DFT results

Crystal  Case  Theory  Shortest Sc-O distance (center to ligand) [Å]  Longest Sc-O distance (center to ligand) [Å]  Smallest O-Sc-O angle [degrees]  Largest O-Sc-O angle [degrees]
gaseous Sc(OH)(OiPr)2⁻  doublet, anion of: hydroxodiisopropoxoscandium  ωB97X-D3(BJ)  1.932  1.951  112  113